GeSi13 (space group R3m) was studied in LAK (remark: doubtful: it includes the strain energy of another functional's geometry), where its energy of formation equals 0.01 eV/atom.

Hf2PdP2 (space group P6_3/mmc) was studied in GGA-PBEsol, where its energy of formation equals -1.13 eV/atom.

V3SeS3 (space group Cm) was studied in GGA-PBEsol, where its energy of formation equals -1.04 eV/atom.

Within WC, LaGaAl3 (space group I4mm) (remark: doubtful: it includes the strain energy of another functional's geometry) is found to have an energy of formation of -0.43 eV/atom.

Within GGA-PBEsol, Mg14YSc (space group P4/mmm) is found to have an energy of formation of -0.02 eV/atom.

Hf4NbW3C6 (space group P1) was studied in PET-OMAD-S (machine-learned potential), where its energy of formation equals -0.66 eV/atom.

Within HSE, Sr4PSbICl (space group P2/m) is found to have an energy of formation of -1.60 eV/atom.

ordered Mn3Si1.5Ge0.5 (space group R3m) was studied in SCAN+rVV10 (remark: doubtful: it includes the strain energy of another functional's geometry), where its energy of formation equals -0.15 eV/atom.

BaTaNO2 (space group Imma) was studied in GGA-PBEsol, where its energy of formation equals -2.52 eV/atom.

Within optB88-vdW, Hf5Si4 (space group P4_12_12) (remark: doubtful: it includes the strain energy of another functional's geometry) is found to have an energy of formation of -0.75 eV/atom.

Within HSE, SrLiCuO2 (space group P-4m2) is found to have an energy of formation of -1.78 eV/atom.

Within HSE, Ba2Sr2HfSnS8 (space group Pm) is found to have an energy of formation of -1.78 eV/atom.

Within r2SCAN+rVV10, HfTiNi2 (space group R-3m) is found to have an energy of formation of -0.39 eV/atom.

ordered ZrSe0.25S1.75 (space group R3m) was studied in r²SCAN, where its energy of formation equals -1.77 eV/atom.

Mo4S6TeSe (space group P1) was studied in PET-OMat-S+D3(BJ) (machine-learned potential), where its energy of formation equals -0.88 eV/atom.

MgAs3P (space group Pc) was studied in SCAN+rVV10 (remark: doubtful: it includes the strain energy of another functional's geometry), where its energy of formation equals -0.29 eV/atom.